Computed values

formula & space group & functional & mass density [g cm⁻³] & formation energy ΔE$_{cp}$ relative to the most competing phases [meV per atom] & density of states at the Fermi level [per eV per atom] \\
\hline
BiPd$_{2}$RhTe$_{2}$ & Pnma & PBEsol & 10.33 & 55 & 0.60 \\